Calculations on a substitutional osmium impurity at the silicon site in 4H-SiC in #186 (4H polytype, charge -1, spin 1/2, on the hexagonal site of Si, about Cs symmetry, nucleus: Os with 4 C at 2.00 to 2.06 Å, part of the defect and with the most spin) with r²SCAN on HSE06 geometries yield a site spin magnetisation (Voronoi-cell integration) of 0.351 electrons.
Calculations on a defect pair of a missing nitrogen atom and a substitutional beryllium impurity at the aluminum site in w-AlN (charge +1, spin 1/2, about Cs symmetry, nucleus: Al with 4 N at 1.88 to 1.91 Å, 3.0 Å from the atom with the most spin, mean of 2 alike) with hybrid DFT (HSE06) yield a site spin magnetisation (Voronoi-cell integration) of 0.004 electrons, an integrated s spin density inside the atomic PAW sphere of 0.001 electrons, a p-projected spin magnetization within the atom's PAW sphere of 0.002 electrons and a d-orbital spin population in the atom's PAW sphere of 0.001 electrons.
Calculations on a defect pair of a lithium interstitial and a substitutional lanthanum impurity at the hafnium site in m-HfO₂ (charge +2, spin 1, about C1 symmetry, nucleus: La with 7 O at 2.29 to 2.44 Å, part of the defect, 2.38 Å from the atom with the most spin) with hybrid DFT (HSE06) yield a site spin magnetisation (Voronoi-cell integration) of 0.037 electrons, an integrated s spin density inside the atomic PAW sphere of 0.005 electrons, a p-projected spin magnetization within the atom's PAW sphere of 0.025 electrons, a d-orbital spin population in the atom's PAW sphere of 0.004 electrons and an atomic f spin population ρf (PAW sphere) of 0.005 electrons.
Calculations on a defect pair of a substitutional lanthanum impurity at the zirconium site and a substitutional fluorine impurity at the oxygen site in HfZrO₄ in #7 (polar orthorhombic phase, Hf and Zr in alternate (001) planes, charge -1, spin 1/2, on the O site with 1 Hf and 2 Zr at a mean 2.11 Å, about C1 symmetry, nucleus: F with 1 Zr at 2.17 Å, 1 Hf at 2.18 Å and 1 La at 2.45 Å, part of the defect, 2.17 Å from the atom with the most spin) with PBEsol on HSE06 geometries (remark: this charge is never the stable one) yield a site spin magnetisation (Voronoi-cell integration) of 0.018 electrons.